Computed values

Crystal  Symmetry  Case  Theory  Remark  Result
near-interfacial O_i defect in an a-Al2O3/a-InGaZnO4 stack  -  z = 5.0 Å into a-Al2O3 (z = 0 at interface 2), bonding neighbors: q = 0, 2 Al + 1 O, and q = -2, 3 Al  HSE06  one site in one model; not converged with the cell's size; this method missed its lab check  U_eff (q = -1) -0.55 eV
atomic Al on Mo(321)  -  -  r²SCAN+rVV10//rev-vdW-DF2  the same calculation in rev-vdW-DF2 missed its lab check  formation energy with solid elemental Al as reference -1.30 eV
the gas-phase ion-pair formation e⁻ + GaH(OMe) → Ga(OMe)⁺ + H⁻ + e⁻  -  -  PBE0-D3(BJ)//ωB97X-D3(BJ)  not checked against measurements  thermodynamic threshold (T = 0 K) 9.30 eV
single Ru adatom on Cu(100) with 0.25 ML Ni substituted into the top layer  -  -  r²SCAN+rVV10  this method missed its lab check on metal adatoms; the added element's arrangement is assumed  ΔE_ads from the free atom (negative = exothermic) -4.302 eV
Ge(110) with a monolayer of H (one on each outermost Ge atom)  -  etch step (*Ge)(*GeH)2GeH + H2O(g) → (*Ge)(*GeH)2Ge(OH) + H2(g) (H2O replacing H), in-plane cell area of 1.36 nm²  r²SCAN+rVV10  -  Ge-O distance at the transition state (a bond that the reaction forms) 2.05 Å; H-H distance at the transition state (a bond that the reaction forms) 1.08 Å; oxygen–hydrogen separation in the transition state for the bond that breaks 1.17 Å; germanium–hydrogen separation in the transition state for the bond that breaks 1.93 Å; lower bound on the wavenumber of the unstable (imaginary) mode at the TS 1301 cm^-1
Sc3P  Pnma  crystal structure from r2SCAN, cell edges c, a, b in order of increasing length  PBEsol  -  Sharvin conductance per unit area through the (001) plane 0.144 ×10¹⁵ S/m²; Sharvin conductance per unit area through the (100) plane 0.169 ×10¹⁵ S/m²; Sharvin conductance per unit area through the (010) plane 0.158 ×10¹⁵ S/m²; Sharvin conductance per unit area through the (110) plane 0.164 ×10¹⁵ S/m²; Sharvin conductance per unit area through the (101) plane 0.157 ×10¹⁵ S/m²; Sharvin conductance per unit area through the (011) plane 0.152 ×10¹⁵ S/m²
gaseous InH(OMe)2  -  name: hydridodimethoxoindium  binary-encounter-Bethe (BEB) theory on Hartree-Fock orbitals with an ωB97M-V threshold  not checked against measurements  total electron impact ionisation cross-section at 10 eV 0.0729 Å²; total electron impact ionisation cross-section at 12 eV 0.538 Å²; total electron impact ionisation cross-section at 15 eV 1.66 Å²; total electron impact ionisation cross-section at 20 eV 4.21 Å²; total electron impact ionisation cross-section at 30 eV 8.16 Å²; total electron impact ionisation cross-section at 50 eV 12.0 Å²
amorphous In-Ga-Zn-O (In:Ga:Zn = 4:2:3)  -  O atom (of a hydroxyl; neighbours Ga at 1.96 Å (which has 3 O), Zn at 1.99 Å (4 O), In at 2.30 Å (5 O); H at 1.035 Å; 1.04 Å from the defect) at an O vacancy holding two H (charge +2; as one H on metal and a hydroxyl; the missing O was bonded to 2 In and 2 Ga; nearest metals Ga at 1.8 Å, Ga at 2.2 Å, In at 2.4 Å, In at 2.5 Å and Zn at 3.5 Å)  r²SCAN  such values missed their lab check; a learned potential made the glass  electric quadrupole coupling constant C_Q of the O-17 nucleus -2.47 MHz; ηQ 0.27